Calculated properties

ωB97X-D3(BJ) predicts that an intermediate of the gas-phase ligand exchange MoO2Cl2 + AlI3 → MoO2ClI + AlClI2 (singlet, with both the old and the new bonds) has a Mo–Cl separation for the bond that undergoes scission in the reaction of 2.64 Å, a MBO of the Mo–Cl bond that breaks in the reaction of 0.48, an Al–I separation for the bond that undergoes scission in the reaction of 2.62 Å, a MBO of the Al–I bond that breaks in the reaction of 0.62, a distance between the Mo and I atoms that become bonded in the reaction of 2.74 Å and a MBO(Mo–I) for the bond formed during the reaction of 0.80.
ωB97M-V//ωB97X-D3(BJ) predicts that the gas-phase dissociation Ir(chd) → Ir + chd (chd: 1,3-cyclohexadiene) (remark: not checked against measurements; unsure, as CCSD(T) disagrees; includes a large, rough spin-orbit shift) has a bond dissociation energy at 0 K of 2.08 eV.
r2SCAN-D4/SMD//B3LYP-D4 with no outer waters predicts that the aqueous conversion of [SiO(C2H3NO2)(OH)2]²⁻ (tetrahedral, singlet, ligand bound by 1 O on N) to [Si(C2H3NO2)(OH)4]²⁻ (trigonal bipyramidal, singlet, ligand bound by 1 O on N) (balanced by liquid water; ligand, in any protonation state: acetohydroxamate) (remark: not checked against measurements) has a ΔG° at 25 °C of 6.2 kJ mol⁻¹.
r2SCAN+rVV10 gives polar orthorhombic ZrO2 (space group Pca2_1) with 3.12% of the cations replaced by Mg and 6.25% by Nb (stress-free, Zr29Nb2MgO64 SQS supercell, one configuration) a mean atomic charge of Nb from Bader analysis of 2.88 e, a mean atomic charge of Zr from Bader analysis of 2.69 e, a mean atomic charge of Mg from Bader analysis of 1.78 e and a mean atomic charge of O from Bader analysis of -1.34 e.
scalar-relativistic CCSD(T) predicts that a free pair of neutral krypton and iridium atoms (most stable electronic state found, E = 0 for the dissociated atoms) (remark: not checked against measurements; lacks spin-orbit coupling, which matters here) has an E_int at R = 1.1 Å of 143.8 eV, an E_int at R = 1.2 Å of 91.44 eV, an E_int at R = 1.3 Å of 58.67 eV, an E_int at R = 1.4 Å of 37.81 eV, an E_int at R = 1.5 Å of 24.38 eV and an E_int at R = 1.6 Å of 15.68 eV.
HISS predicts that substitutional Si on the C site near the SiO2/4H-SiC(11-20) interface (site coordinated to 4 Si in the 4H-SiC layer, at a distance of 6.8 Å from interface 2) (remark: one site in one model; the same calculation in HSE06 missed its lab check) has an effective correlation energy U_eff at charge state +1 of 0.49 eV.
PBEsol predicts that a zinc interstitial (Zn(i)) in 3C-carborundum (#216) (charge state +2) has an isotropic on-site force constant of Zn of 20.3 eV/Å².
r2SCAN+rVV10 gives initially clean Ru(0001) after adsorption of 4.0 N atoms per nm² (surface unit cell of 0.76 nm²) (remark: this method missed its lab check on level shifts) a work function of 5.40 eV and a work-function difference, modified minus unmodified surface of 0.32 eV.
r2SCAN+rVV10 predicts that SiH3(NiPr2) on the silanol-free α-quartz SiO2(0001) surface terminated by Si–O–Si bridges (coverage 0.70 × 10¹⁴ cm⁻², molecular state) has a net Bader charge of the adsorbate of 0.02 e and an adsorption-induced change in vacuum level, ΔE_vac of 0.32 eV.
r2SCAN-D4//ωB97X-D3(BJ) predicts that the dissociation of an isolated HfCl3I molecule into HfCl2I and Cl⁻ upon capture of a free electron (remark: not checked against measurements) has a reaction threshold energy from thermochemistry at 0 K of 1.67 eV.
harmonic transition-state theory on rev-vdW-DF2 gives the reaction CHNH* → CNH* + H* on N-terminated ε-TaN(10-11) (remark: this method missed its lab check on barriers) a log10 of the rate constant of the forward reaction in s⁻¹ at 200 °C of -1.5, a log10 of the rate constant of the forward reaction in s⁻¹ at 300 °C of 1.1, a log10 of the rate constant of the forward reaction in s⁻¹ at 400 °C of 3.0 and a base-10 logarithm of the per-site reverse rate constant in s⁻¹ at 300 °C and unit coverages of 2.1.
B2GP-PLYP-D3(BJ)//ωB97X-D3(BJ) gives gaseous Ru(NH2)⁻ (triplet, anion of: amidoruthenium) (remark: the singlet is spin-contaminated, so the true gap is probably about twice this; a ground state's spin is unsure) a ΔE_elec(singlet − triplet) of 0.51 eV.